First-principles data

According to r2SCAN ΔSCF on r2SCAN+rVV10 geometries, a surface Al atom (bonded to 3 O, and to Cl of the adsorbate; 0.2 Å below the adsorbate-free surface's top heavy atom) beside intact adsorbed ZrCl4 on bare amorphous Al2O3 (coverage 0.90 per nm²) (remark: its lab check passed, but had no case like this; one small patch, and a learned potential made the glass; its calibration, in a metal, may not carry over; at best metastable, as a reacted form is lower) has an Al 2p3/2 binding energy (referenced to the vacuum level of the adsorbate-free surface, calibrated to one measured line) of 80.05 eV.
According to BEEF-vdW on rev-vdW-DF2 geometries, an ordered monolayer of the alcohol C8H18O (R-OH → RO* + ½ H2, R = octyl) on pristine Ag(111) (molecular coverage 3.97 nm⁻², 2 per periodic cell) (remark: this kind of calculation missed its lab check; such changes were mostly too negative) has a work function shift ΔΦ on coating of -0.60 eV.
According to r2SCAN + one-dimensional multiphonon theory with HSE06 coupling, the tin–hydrogen complex (Sn_Hf–H_i) in baddeleyite-type HfO2 (total spin moment of 1 μB in the -2 charge state and 0 μB in the -3 charge state) (remark: one charge is never the lowest (negative U); the pair isn't bound at some charges; such values missed their lab check badly, and real capture can be far faster) has a direct NMP electron capture cross section, 300 K, charge state -2 of 2.3e-18 cm².
At the HSEsol level, osmium replacing zinc (Os_Zn) in OZn (charge-state-specific ground-state geometry) (remark: not checked against measurements) shows a min eig(Pij), elastic dipole tensor, q = +3, EF − E_VBM = 0 (positive for expansion) of 12.1 eV, a P2 (principal elastic dipole components ordered P1 ≤ P2 ≤ P3, positive = expansive), q = +3, EF = E_VBM of 19.1 eV and a P_max(q = +3, EF = E_VBM), largest eigenvalue of the elastic dipole tensor (positive = expansion) of 19.4 eV.